Q: What does ωB97M-V/C-PCM//B3LYP-D4 give for the aqueous cleavage of the Si-O bond of Si(OSi(OH)3)(OH)2-OSi(OH)3 (a cluster model of SiO2) by HF2⁻ (3 additional explicit H₂O, etchant at 1 mol L⁻¹, associative reaction path) (remark: this method missed its lab check)?
A: The relative Gibbs energy of intermediate 1 (adduct, 25 °C, separated reactants = 0) is 13.7 kJ mol⁻¹.

Task: estimate the PBEsol ΔSCF on HSE06 geometries result for a Zr atom (bonded to 6 O at 1.94 to 2.49 Å; 2.6 Å from the defect's centre; 0.5 Å into the amorphous ZrO2 from the interface) at an O vacancy (charge +2; 2.0 Å into the amorphous Al2O3 from the interface) in a stack of amorphous ZrO2 on amorphous Al2O3 (remark: atoms' shifts narrowly missed their lab check; one small model of the interface; includes a wider rearrangement of the stack).
Answer: zirconium 3d binding energy minus its average over the interior of the amorphous ZrO2 lacking the defect 0.39 eV, initial-state term of the Zr 3d XPS chemical shift, measured from the mean peak position within the amorphous ZrO2 layer of the model without the defect 0.21 eV and final-state contribution to the Zr 3d core-level shift relative to the mean line inside defect-free amorphous ZrO2 0.18 eV

Task: estimate the HSE06+D3(BJ) result for S on O's site near the interface of amorphous HfO2 on monolayer MoS2 (1.2 Å into the amorphous HfO2 from interface 1, at a site bonded to 3 Hf, Fermi level at the VBM of monolayer MoS2, against orthorhombic S8 and O2 molecules) (remark: one site in one model; includes a wider rearrangement of the stack; not checked against measurements).
Answer: formation energy (q = +5) -2.58 eV, formation energy (q = +2) 0.18 eV and formation energy (q = +1) 1.75 eV

Q: What does DFT-PBEsol give for Mn substitution for Si at the (111) TB in MnP-type NiSi (1.14 nm² per solute atom) (remark: not checked against measurements; the cut leaves faces that lie above the crystal's plain ones)?
A: The Rice-Wang change in work of separation per solute atom, solute at its most stable site on either fracture surface (negative if embrittling) is -0.60 eV.